Simulation summary

Crystal  Space group  Theory  Result
ZrMoN  P-62m  DFT (r2SCAN)  relative spread of the superconducting gap over the Fermi surface (r2SCAN, with any SOC correction) 27 %; clean-limit London penetration depth (r2SCAN, with any spin-orbit correction) 115 nm; ξ_clean (r²SCAN, incl. spin-orbit coupling correction, if any) 29 nm; λ⟨ω²⟩ (r2SCAN, with any SOC correction) 364 meV²; r2SCAN logarithmically averaged phonon energy ħω_log, with the spin-orbit coupling correction if any 15.6 meV
ScZr3N4  Pm-3m  DFT (r2SCAN)  relative spread of the superconducting gap over the Fermi surface (r2SCAN, with any SOC correction) 58 %; clean-limit London penetration depth (r2SCAN, with any spin-orbit correction) 32 nm; ξ_clean (r²SCAN, incl. spin-orbit coupling correction, if any) 150 nm; λ⟨ω²⟩ (r2SCAN, with any SOC correction) 1085 meV²; r2SCAN logarithmically averaged phonon energy ħω_log, with the spin-orbit coupling correction if any 34.7 meV
YCoSi2  Cmcm  DFT (r2SCAN)  relative spread of the superconducting gap over the Fermi surface (r2SCAN, with any SOC correction) 55 %; clean-limit London penetration depth (r2SCAN, with any spin-orbit correction) 51 nm; ξ_clean (r²SCAN, incl. spin-orbit coupling correction, if any) 469 nm; λ⟨ω²⟩ (r2SCAN, with any SOC correction) 292 meV²; r2SCAN logarithmically averaged phonon energy ħω_log, with the spin-orbit coupling correction if any 19.0 meV
Mo5B3  I4/mcm  DFT (r2SCAN)  relative spread of the superconducting gap over the Fermi surface (r2SCAN, with any SOC correction) 19 %; clean-limit London penetration depth (r2SCAN, with any spin-orbit correction) 45 nm; ξ_clean (r²SCAN, incl. spin-orbit coupling correction, if any) 65 nm; λ⟨ω²⟩ (r2SCAN, with any SOC correction) 717 meV²; r2SCAN logarithmically averaged phonon energy ħω_log, with the spin-orbit coupling correction if any 26.8 meV; clean-limit depairing current density 76 MA/cm²